Calculations on the Ti-F pair (Ti_Hf–F_O) in m-HfO2 (charge -1, spin 1, on the O site with 3 Hf at a mean 2.08 Å, about C1 symmetry, nucleus: Hf with 7 O at 2.07 to 2.27 Å, 3.31 Å from the atom with the most spin) with HSE06 yield an atomic spin population (Voronoi partitioning) of 0.010 electrons and a d-orbital spin population in the atom's PAW sphere of 0.010 electrons.

Calculations on a Zn substitutional on Si (Zn_Si) in zinc-blende SiGe [F-43m, no. 216] (an ordered alloy, charge 0, spin 1, about C3v symmetry, nucleus: Ge with 4 Si at 2.40 to 2.41 Å, 3.91 Å from the atom with the most spin, mean of 6 alike) with r²SCAN on HSE06 geometries (remark: probably depends on the cell's size) yield an atomic spin population (Voronoi partitioning) of 0.026 electrons.

Calculations on a Fe substitutional on Hf (Fe_Hf) in zircon-type HfSiO4 (charge 0, spin 3, about C1 symmetry, nucleus: Si with 4 O at 1.59 to 1.67 Å, 3.28 Å from the atom with the most spin) with DD-PBE0 on HSE06 geometries (remark: the ground state is unsure) yield an atomic spin population (Voronoi partitioning) of -0.010 electrons.

With r²SCAN on HSE06 geometries, we obtain for a Ni substitutional on Ge (Ni_Ge) in rutile GeO2 (charge -1, spin 1/2, about D2h symmetry, nucleus: Ni with 6 O at 1.88 to 2.00 Å, part of the defect and with the most spin) an atomic spin population (Voronoi partitioning) of 0.889 electrons.